Computed values

ScCrAs2 (space group R-3m), (11-20) surface, 5.6 Å film
functional: DFT-r2SCAN
near-Fermi-level density of states (DOS, window half-width ≈ 0.2 eV): 0.600 states/eV per atom
near-EF spin polarization: 75.83 %
maximum spin magnetic moment on a single atom: 3.659 Bohr magnetons

silicon telluride (space group P3̄1m, No. 162), 2D form, 2-layer
functional: DFT (LDA)
electron work function: 4.84 eV

alpha-ferrous sulfate (space group Cmcm, No. 63)
functional: DFT (LDA)
remark: doubtful
theoretical max. energy gap near EF: 0.291 eV

Ti₃V₂C₅ (space group C2/m, No. 12)
functional: DFT-PBEsol
remark: without LO-TO splitting
top zone-centre optical mode: 688 cm^-1

BaMg2O3 (space group Immm)
functional: DFT-HSE06
cell volume per atom: 13.2 Å³/atom

SrPd₂InSi (space group P4/nmm, No. 129), neutral Pd-on-In antisite defect, relative to the pure elements, supercell of 30 atoms
functional: rev-vdW-DF2
remark: doubtful: it includes the strain energy of another functional's geometry
defect formation energy: 0.04 eV

CoAuIn₃(112̄0) slab (space group P3m1, No. 156), film 9.0 angstroms in thickness
functional: DFT-PBEsol
theoretical band gap Eg: 0.00 eV

TaNbS₄ (space group P2/m, No. 10)
functional: HSE06+D3(BJ)
near-Fermi-level density of states (DOS, window half-width ≈ 0.4 eV): 0.420 states/eV per atom

Cd5ZnS4Se2 (space group Pmm2), neutral Cd vacancy (next to 3 S and 1 Se), 24-atom cell, from the pure elements
functional: DFT-r2SCAN
defect formation energy: 4.32 eV

SrLaAgS₂Te (space group Cmcm, No. 63), neutral S-on-Ag antisite defect, 36-atom supercell
functional: DFT-HSE06
remark: doubtful
total spin magnetic moment of the cell: 0.000 Bohr magnetons
maximum spin magnetic moment on a single atom: 0.000 Bohr magnetons

Mg₂La₂Sb₂N(001) slab (space group I4/mmm, No. 139), film 8.0 angstroms in thickness
functional: DFT-HSE06
electron work function: 1.69 eV

InSc3O6 (space group Cm), Zn substituting for Sc (site 1 of 3), 16.7% Zn
functional: DFT-r2SCAN
theoretical max. energy gap near EF: 3.787 eV
theoretical HOMO-LUMO energy gap ΔEHL: 0.000 eV

YNi₃Zn₂ (space group Cmmm, No. 65), Ti incorporated on the Y sublattice, 1-in-6 replacement
functional: DFT-PBEsol
substitution energy: 1.35 eV

RhNi₃(111) slab (space group Pm3̄m, No. 221), film 4.1 angstroms in thickness
functional: DFT-HSE06
remark: doubtful: the run may have ended in a false, metastable or unconverged electronic or spin state
magnetization M: 1.11 Bohr magnetons per atom

TiSTe (space group R-3m), sheet, 2 layers
functional: MS-PBEl
near-Fermi-level density of states (DOS, window half-width ≈ 0.2 eV): 0.439 states/eV per atom

TaNbMoMn(110) slab (space group P4mm, No. 99), film 6.6 angstroms in thickness
functional: HISS
remark: doubtful: it includes the strain energy of another functional's geometry
γ_surf: 1.74 J/m²

Na₂AcYS₄ (space group P2/m, No. 10), As incorporated on the S sublattice (next to 2 Ac, 3 Na and 1 Y), 1-in-16 replacement
functional: vdW-DF2
total spin magnetic moment of the cell: 1.002 Bohr magnetons

CaAu₂AgAl₂(112̄0) slab (space group P3̄m1, No. 164), film 4.4 angstroms in thickness
functional: MACE-MPA-0 (machine-learned potential)
γ_surf: 0.84 J/m²

Sb₄SeTe₅, neutral Sb-on-Te antisite defect (site 1 of 3) in a sheet, 20-atom supercell
functional: DFT-PBEsol
separation of the outermost nuclei along the surface normal: 7.311 Å
avg. 1NN radial relaxation around the defect (+ outward, − inward): -0.122 Å
maximum host-atom displacement: 0.146 Å

Ca₂AgCu₂(100) slab (space group C2/c, No. 15), film 14.2 angstroms in thickness
functional: DFT-PBEsol
theoretical band gap Eg: 0.00 eV

lanthanum tantalate(101) slab (space group I4₁/a, No. 88), film 9.7 angstroms in thickness
functional: DFT-HSE06
theoretical minimum direct band gap: 5.370 eV

Ti3Ir2Ga3 (space group P-62m), neutral Ti-on-Ga antisite, 24-atom cell
functional: DFT-HSE06
near-Fermi-level density of states (DOS, window half-width ≈ 0.4 eV): 0.414 states/eV per atom

CoCu₃Sn₆(001) slab (space group P2₁/c, No. 14), film 13.7 angstroms in thickness
functional: DFT-r2SCAN
average nearest-neighbor distance: 2.564 Å
vertical distance between the film's topmost and bottommost nuclei: 13.11 Å
closest atom–atom distance: 2.408 Å

hafnium digermanide, slab cut parallel to the (100) plane, thickness: approx. 8 Å
functional: optB88-vdW
near-Fermi-level density of states (DOS, window half-width ≈ 0.2 eV): 0.680 states/eV per atom

Ti8GaC4 (space group I4/m)
functional: DFT-PBEsol
near-Fermi-level density of states (DOS, window half-width ≈ 0.4 eV): 0.603 states/eV per atom

FePt4Pd, (101) film, about 11 Å thick
functional: DFT-r2SCAN
magnetization M: 0.76 Bohr magnetons per atom

VNi₃(101̄0) slab (space group P6₃/mmc, No. 194), film 8.5 angstroms in thickness
functional: r2SCAN+rVV10
near-Fermi-level density of states (DOS, window half-width ≈ 0.2 eV): 0.676 states/eV per atom

InGaPAs (space group Pmm2), (010) surface, 10.2 Å film
functional: DFT-HSE06
average nearest-neighbor distance: 2.466 Å
vertical distance between the film's topmost and bottommost nuclei: 8.613 Å
closest atom–atom distance: 2.340 Å

Mn₂Ge(101̄0) slab (space group P6₃/mmc, No. 194), film 10.7 angstroms in thickness
functional: HISS
theoretical band gap Eg: 0.00 eV

FePd₃ (space group I4/mmm, No. 139)
functional: DFT-PBEsol
a-axis lattice constant: 3.834 Å
cell length c: 7.618 Å

La₃PSe₂(010) slab (space group C2/m, No. 12), film 12.7 angstroms in thickness
functional: DFT-HSE06
remark: doubtful: it includes the strain energy of another functional's geometry
γ_surf: 1.23 J/m²

TiCu₂Al (space group P2/m, No. 10), neutral Cu vacancy (next to 4 Al, 6 Cu and 2 Ti), 36-atom supercell
functional: DFT (LDA)
near-Fermi-level density of states (DOS, window half-width ≈ 0.4 eV): 0.796 states/eV per atom